Calculated properties

rupture of the silicon–carbon bond of the low-k organosilicate model compound Si(OH)<sub>3</sub>-CH<sub>3</sub> by HF in an aqueous medium, 4 further explicit waters, etchant at 1 mol/L, associative path; DLPNO-CCSD(T)/CBS//B3LYP-D4 plus ωB97M-V/SMD solvation (remark: this method missed its lab check); relative Gibbs energy of the pre-reactive complex (25 °C, separated reactants as zero) 26.0 kJ mol⁻¹; free energy of activation from the separated reactants to the first transition state at 25 °C (Si–F bond formation with 2 hydrogen transfers) 73.1 kJ mol⁻¹; ΔG<sub>IM</sub> relative to the sum of the isolated reactants (adduct intermediate, T = 25 °C) 30.1 kJ mol⁻¹; Gibbs free energy of TS2 (Si–C bond cleavage with 4 H transfers) relative to the separated reactants at 25 °C 176.9 kJ mol⁻¹; product-complex free energy at 25 °C, referenced to the free reactants -96.8 kJ mol⁻¹